Simulation summary

r2SCAN+rVV10 gives a short-circuited Mo(110)/wurtzite AlN(0001)/Mo(110) capacitor (single-domain film of 8 cation layers, sharp interfaces, bcc Mo electrodes strained to the film lattice) (remark: not checked against measurements) an out-of-plane electric field in the film (negative when opposite to the polarization) of 3.6 MV/cm.